| Compound | Space group | System | Theory | Remark | Result |
|---|---|---|---|---|---|
| WOCl4 adsorbed on bare C54-TiSi2(001) | - | coverage 0.64 per nm², intact | optB88-vdW | not checked against measurements; the thin slab distorts; the surface is metastable, as it has a lower form | adsorption energy, negative when adsorption is favourable -5.63 eV |
| wurtzite GaN | P63mc | Rh on Ga's site, charge +2, no free-carrier scattering, 1e20 defects/cm³ | r²SCAN + T-matrix and Boltzmann transport | this method missed its lab check on dopants that give free carriers; the defect's scattering is probably a little low | 300 K lattice thermal conductivity k⊥c 132 W/(m K); κL ∥ c at 300 K 124 W/(m K) |
| vacuum-separated HfO2 (001) slab containing 6 cation layers and constructed from the monoclinic structure (space group P21/c) | - | 2×1 cell, bare, doped with 2 La for Hf and 1 O vacancy per 53 Å² cell, dopants in the second cation layer | one-shot HSE06 on r²SCAN+rVV10 orbitals and geometries | not checked against measurements; the k-mesh can miss a band edge | ionisation potential of the dopant-side surface 7.08 eV; ionization energy at the surface far from the dopants 8.18 eV; χ (dopant-side surface) 2.24 eV; EA (far face) 3.34 eV; calculated VBM–CBM gap (counting any surface states) 4.84 eV |
| Hf–O bond cleavage in Hf(OH)2F-OHf(OH)3 (a cluster model of HfO2) by H3PO4 in aqueous solution | - | 1 M etchant, 3 more waters treated explicitly, bond from the metal to the incoming group forms first | PBE0-D3(BJ)/SMD//B3LYP-D4 | this method missed its lab check; the change with temperature is unreliable; the metal has fewer neighbors than in many solids, so may react far more easily than its film; the metal may hold too few waters; ωB97M-V's barriers on metals are below measured ones; forms with a further bridge, which can be much lower, were left out | log10 of the Eyring rate constant per bond (s⁻¹) at 80 °C and 1 M etchant 2.6; log10 of the Eyring rate constant per bond (s⁻¹) at 160 °C and 1 M etchant 4.7 |
| the gas-phase reaction [AgH]2 → 2 AgH | - | - | PBE0-D3(BJ) | not checked against measurements | Δ_dissH(298 K) 105.4 kJ/mol; ΔS(298 K, 1 bar) for the reaction 110 J/(mol K) |
| AuAl | P2_1/m, #11 | Au–Al vacancy pair, lattice parameter β = 92 deg | r²SCAN + transition-state theory with r²SCAN vibrations | this method missed its lab check on diffusion in compounds; a lower path may exist | log10 Dd ∥ b (defect diffusivity in cm²/s, T = 300 °C) -5.8 |
| gaseous CuCl(N2) | - | name: chloro(dinitrogen)copper | ωB97M-V//ωB97X-D3(BJ) | - | N 2p component of the MO hosting the attached electron after geometry relaxation of the anion 84 %; Cu 4s component of the MO hosting the attached electron after geometry relaxation of the anion 7 %; proportion of the added electron's orbital lying outside the occupied shells of the free atoms at the optimized anion geometry 6 %; root-mean-square (RMS) radius of the orbital occupied by the extra electron in the geometry-optimized anion 1.7 Å |
| an adlayer of OH on Ir(211) | - | 1.09 nm² cell | r²SCAN+rVV10//rev-vdW-DF2 | - | average formation energy per adsorbate with respect to H2O and H2 gases, 0.9 adsorbates/nm² -0.83 eV; average formation energy per adsorbate with respect to H2O and H2 gases, 3.7 adsorbates/nm² -0.67 eV; average formation energy per adsorbate with respect to H2O and H2 gases, 5.5 adsorbates/nm² -0.51 eV; average formation energy per adsorbate with respect to H2O and H2 gases, 12.8 adsorbates/nm² -0.34 eV; average formation energy per adsorbate with respect to H2O and H2 gases, 14.6 adsorbates/nm² -0.26 eV; average formation energy per adsorbate with respect to H2O and H2 gases, 16.4 adsorbates/nm² -0.19 eV |
| bare Ru(0001) surface relative to amorphous HfO2 with 6.7 OH nm⁻² | - | initial uptake of (cyclopentadienyl)tris(dimethylamido)hafnium after the inhibitor butylphosphonic acid (100 Pa; a full layer wherever it stays), gas-phase precursor at a pressure of 10 Pa | transition-state theory on rev-vdW-DF2//r²SCAN+rVV10 (no better than guessing on published processes) | this method missed its lab check on sticking probabilities; first steps on ideal surfaces, not a film's selectivity; one patch of a glass that a learned potential made; this approach missed its lab check on selectivity; uptake on HfO2 is rough; uptake on Ru(0001) may be too low | orders of magnitude by which uptake on Ru(0001) is faster than on HfO2 at 150 °C -73.3; orders of magnitude by which uptake on Ru(0001) is faster than on HfO2 at 250 °C -59.4 |
| P42/nmc-phase Hf0.5Zr0.5O2 whose cation sites are 3.12% Co and whose O sites are 1.56% vacant, the vacancies compensating the dopant | - | stress-free, Zr16Hf15CoO63 SQS supercell, one configuration | HSE06 on r²SCAN+rVV10 geometries | not checked against measurements | calculated VBM–CBM gap (counting any defect levels) 4.64 eV |
| 1,5-cyclooctadiene (cod) adlayer on Rh(211) | - | 1.78 nm² cell, cod: 1,5-cyclooctadiene | RPBE//rev-vdW-DF2 | not checked against measurements | adsorption energy per adsorbate averaged over the adlayer, 0.6 per square nanometre, negative if bound -0.94 eV; adsorption energy per adsorbate averaged over the adlayer, 1.1 per square nanometre, negative if bound -0.87 eV; adsorption energy per adsorbate averaged over the adlayer, 1.7 per square nanometre, negative if bound -0.53 eV; adsorption energy per adsorbate averaged over the adlayer, 2.2 per square nanometre, negative if bound -0.28 eV; adsorption energy per adsorbate averaged over the adlayer, 2.8 per square nanometre, negative if bound -0.12 eV |
| GeH(GeH3)2-H + HOCl reaction (Ge–H oxidation, aqueous, Ge cluster model) | - | etchant conc. 1 M, single-step oxidation, 3 added explicit H₂O | ωB97M-V/SMD//B3LYP-D4 | this method missed its lab check; B3LYP-D4 and ωB97M-V disagree, so the saddle may be misplaced; ωB97M-V's barriers for Ge and SiGe are far above those from measured etch rates | gas-phase electronic contribution to ΔG‡ at 25 °C 101.0 kJ/mol; implicit solvation contribution to the free energy barrier at 25 °C -19.6 kJ/mol; ΔZPVE term in ΔG‡ (25 °C) -3.5 kJ/mol; finite-temperature enthalpy correction to the Gibbs free energy barrier (without ZPVE) at 25 °C 3.8 kJ/mol; entropy correction (-TΔS) to the Gibbs activation energy at 25 °C 44.1 kJ/mol |
| ZrO2, polar orthorhombic phase (Pca21) | - | ε_biax = +2%, (101) film, monodomain, axes: 1 long, 3 along P (P = 0 in fluorite) | r²SCAN+rVV10 | not checked against measurements | elastic stiffness C44 79 GPa; elastic stiffness C55 70 GPa; elastic stiffness C66 107 GPa |
| CoSi2 | Fm-3m, #225 | vanadium-on-cobalt substitution | PBEsol + defect scattering theory | not checked against measurements | Δρ0/c in the dilute limit 25.4 μΩ cm per at.% |
| W (110), bare | - | reaction Hf(NMe2)4 → C8H23HfN4* + H* (by C-H scission; Hf(NMe2)4 = tetrakis(dimethylamido)hafnium) at a full inhibitor layer of 1,3-dimethylimidazol-2-ylidene (bound by IMe → C5H7N2* + ½ H2; 3.4 per nm²), 1.48 nm² slab cell, gas phase at 10 Pa | transition-state theory on r²SCAN+rVV10 | not checked against measurements; with estimated vibrations | Arrhenius activation energy of the reaction from the adsorbed state at 250 °C 1.44 eV; base-10 logarithm of the Arrhenius A factor for reaction from the adsorbed precursor state in s⁻¹ at 250 °C 8.5; log10 k_fwd (k_fwd in s⁻¹, adsorbed reactant) at 250 °C -5.4; base-10 logarithm of the reverse rate coefficient in s⁻¹ at 250 °C 5.8; log10 of the reaction probability per impingement at T = 250 °C -18.3 |
| beta-Ga2O3 | C2/m | Mo on Ga's site, in its lowest form at each charge | DD-r²SCAN | not checked against measurements | lowest diagonal component of the elastic dipole tensor in its principal axes, for charge state +3 and a Fermi level at the valence band edge (positive if it swells the crystal) 7.2 eV; P2 (principal elastic dipole components ordered P1 ≤ P2 ≤ P3, positive = expansive), q = +3, EF = E_VBM 11.0 eV; largest eigenvalue of the defect force-dipole tensor at charge +3, with the Fermi level at the valence band edge (positive when the defect expands the lattice) 11.6 eV |